Calculated properties

Sc4CoPd2 (R-3m) by r2SCAN → average Bader volume per Sc atom 12.2 Å^3, average Bader volume per Co atom 20.4 Å^3, average Bader volume per Pd atom 32.5 Å^3
lithium iron ruthenium oxide (Li₄FeRuO₆) (C2) by r2SCAN+U → elastic constant C44 50.8 GPa, elastic constant C55 53.9 GPa, elastic constant C66 85.1 GPa, elastic constant C15 21.8 GPa, elastic constant C25 -15.8 GPa, elastic constant C35 1.5 GPa
cesium lead chromium bromide (CsPb₂CrBr₈) (P-1) by r2SCAN+U+rVV10 → electron effective mass at 12° from the c axis 8.1 mₑ, electron m* at 24° relative to [110] 19 mₑ
potassium palladium plutonium selenide (KPdPu₂Se₄) (Cmcm) by r2SCAN+rVV10 → density of states at the Fermi energy including spin-orbit interaction 0.89 per eV per atom
rubidium lithium uranium selenide (RbLiU₂Se₅) (I4/mcm) by r2SCAN+rVV10 → VBM-referenced center of mass of the occupied Se 4p partial DOS -2.55 eV
Ca-Ru-Ga compound Ca₂RuGa₆ (P-3m1) by r2SCAN → hyperbolic window width 0.00 eV, ⟨ε2^inter⟩ (800–2500 nm) 59
Li-Zr-Co-Sn compound LiZrCoSn (F-43m) by r2SCAN → average net Bader charge per Li atom 0.82 e, average net Bader charge per Zr atom 1.25 e, average net Bader charge per Co atom -1.23 e, average net Bader charge per Sn atom -0.84 e
Ru-Cu-Zn compound RuCuZn₃ (Cmcm) by r2SCAN → average Bader volume per Ru atom 17.0 Å^3, average Bader volume per Cu atom 12.3 Å^3, average Bader volume per Zn atom 12.1 Å^3
TcRb₂BrCl₅ (I4mm) by r2SCAN+rVV10 → n-type DOS effective mass 3.5 mₑ, NC (300 K) 1.7e+20 cm^-3, energy distance to the next-lowest conduction band with the same spin orientation 0.07 eV, effective mass of a hole (m*h) 2.7 mₑ, mh* (DOS) 3.9 mₑ, valence band effective density of states Nv at 300 K 1.9e+20 cm^-3
Sr-Ag-Al compound Sr₂AgAl₇ (P-4m2) by r2SCAN → 400–700 nm absorption cross section per volume of a sphere in water in the small-particle limit 11 μm²/μm³, 700–1350 nm absorption cross section per volume of a sphere in water in the small-particle limit 5.1 μm²/μm³
copper magnesium oxide (CuMgO₂) (I4₁/amd) by r2SCAN → volume per atom 9.5 Å^3/atom
magnesium palladium antimonide (Mg₂Pd₇Sb₂) (Imm2) by r2SCAN → average net Bader charge per Mg atom 1.59 e, average net Bader charge per Pd atom -0.57 e, average net Bader charge per Sb atom 0.41 e
KSbBr₄ (C2/c) by r2SCAN+rVV10 shifted to the HSE06 gap → threshold energy for direct absorption of 1 per micrometer 3.61 eV, calculated offset of the absorption onset above the band gap 0.00 eV, threshold energy for direct absorption of 10 per micrometer 3.66 eV, direct optical absorption coefficient α at λ = 589 nm 0.00 per μm, maximum theoretical PV efficiency for a 0.5-micrometer-thick absorber (direct absorption only) 0.9 %
Na-Mg-Sn compound Na₂MgSn (P6₃/mmc) by r2SCAN → distance between the nearest magnesium and tin atoms 2.91 Å, distance between the nearest sodium and tin atoms 3.32 Å
neodymium ytterbium sulfide (NdYbS₃) (Cmcm) by r2SCAN → average Bader volume per Nd atom 18.8 Å^3, average Bader volume per Yb atom 14.2 Å^3, average Bader volume per S atom 27.8 Å^3
barium magnesium rhodium oxide (Ba₃MgRh₂O₉) (P6₃/mmc) by r2SCAN → Ba 5d partial density of states at the Fermi level per eV per Ba atom 0.040, Rh 4d partial density of states at the Fermi level per eV per Rh atom 0.84, O 2p partial density of states at the Fermi level per eV per O atom 0.22